## tetragonal PtSe [No. 131]
MACE-MPA-0 (machine-learned potential) results
lowest optical phonon at the zone centre (negative if imaginary): 79.46 cm⁻¹

## RbNbF3 [Pm-3m], -1.2% uniaxial strain along [110]
CHGNet 0.3.0 (machine-learned potential) results
volume: 17.5 Å³ per atom

## trigonal FeNi3Si2 [No. 164], at p = 3 GPa
DFT (PBE) results
density of states within about 0.2 eV of the Fermi level: 0.564 states/eV per atom
spin polarisation near the Fermi level: -7.15 %
largest spin moment on one atom: 0.932 μB

## monoclinic Ba2Cu5S6Y [No. 12], (100)-plane biaxial strain: +1.5%, cell clamped out of plane
DFT (PBE) results
hole mass (harmonic mean over directions): 0.786 m_e
energy relative to the unstrained cell: 3.857 meV/atom
mean in-plane stress, positive in tension: 2.097 GPa

## SSe3SnTi, free-standing 2D crystal, uniaxially strained by +1% along a shortest lattice vector
DFT (PBEsol) results
remark: doubtful
work function: 5.75 eV

## orthorhombic O6Pb2SnTi [No. 25], (100) in-plane biaxial strain of -0.75%
MACE-MPA-0 (machine-learned potential) results
energy relative to the unstrained cell: 0.915 meV/atom
mean in-plane stress, positive in tension: -1.437 GPa

## orthorhombic ordered AgCl0.6Br0.4 [No. 71]
PET-OMat-S (machine-learned potential) results
volume: 23.2 Å³ per atom

## Ti4Si3Ge [P2/m], -1.5% uniaxial strain along [100]
DFT (PBE) results
lattice constant a: 4.299 Å
lattice constant b: 3.668 Å
lattice constant c: 7.621 Å
density: 4.824 g/cm³
mean distance to the nearest neighbour: 2.631 Å
shortest distance from Si to its first shell of neighbours: 2.607 Å